{"compound": "low-cristobalite SiO2 (101) facet terminated by single silanols at 4.9/nm²", "system": "C atom (in a molecule with no bond to the surface; bonded to 3 H and Si; one of 3 alike) of intact adsorbed SiMe3(OEt), at a coverage of 0.61/nm²", "method": "PBEsol ΔSCF on r2SCAN+rVV10 geometries", "remark": "not checked against measurements", "core-level C 1s binding-energy shift (relative to C bonded to 3 H and Si in gaseous SiMe3(OEt)) [eV]": -0.12}
{"compound": "amorphous In-Ga-Zn oxide (In:Ga:Zn = 1:1:2)", "system": "O atom (of those within 4 Å) whose 1s level changes most at an O vacancy (charge 0)", "method": "r2SCAN with a full core hole", "remark": "such values missed their lab check; a learned potential made the glass; some sites may ionize in a larger cell; some sites aren't minima in HSE06; some sites include a lasting rearrangement of the glass", "1σ width of the distribution of O K-edge absorption centroid shifts over 32 sites [eV]": 0.24, "4-site average of the K-edge NEXAFS centroid shift for O bonded to 2 Ga and 1 Zn, with respect to the same atom in the defect-free cell [eV]": 0.22, "3-site average of the K-edge NEXAFS centroid shift for O bonded to 1 Ga and 3 Zn, with respect to the same atom in the defect-free cell [eV]": -0.15, "ΔE_centroid(O K-edge), defect minus pristine at the same atom, mean of 3 sites bonded to 1 In, 1 Ga and 1 Zn [eV]": 0.15, "ΔE_centroid(O K-edge), defect minus pristine at the same atom, mean of 7 sites bonded to 1 In, 1 Ga and 2 Zn [eV]": -0.11, "3-site average of the K-edge NEXAFS centroid shift for O bonded to 1 In and 3 Zn, with respect to the same atom in the defect-free cell [eV]": 0.08}
{"compound": "alpha-Al2O3", "space_group": "R-3c", "system": "C–Zr complex (CAl–ZrAl), charge +1, spin 1/2, about C3 symmetry, nucleus: O with 1 C at 1.39 Å and 3 Al at 1.96 to 2.21 Å, 1.39 Å from the atom with the most spin, mean of 3 alike", "method": "r2SCAN on HSE06 geometries", "remark": "this charge is never the stable one; in a test radical the isotropic part was over 25% off the all-electron value", "¹⁷O Fermi contact term [MHz]": -42.8, "¹⁷O dipolar hyperfine coupling T (A∥ = a_iso + 2T) [MHz]": -12.7}
{"compound": "solid C2F6Te2 (SMILES FC(F)(F)[Te][Te]C(F)(F)F)", "system": "molecular solid crystallizing in P21/c, primitive cell containing 4 formula units", "method": "r2SCAN-D4//rev-vdW-DF2", "remark": "the same calculation in rev-vdW-DF2 missed its lab check on differences between like compounds", "electronic energy change on sublimation (no vibrational terms) [kJ mol⁻¹]": 65.0, "enthalpy of sublimation at 298 K [kJ mol⁻¹]": 60.5, "ΔE_disp (D4 part of the static sublimation energy) [kJ mol⁻¹]": 35.8}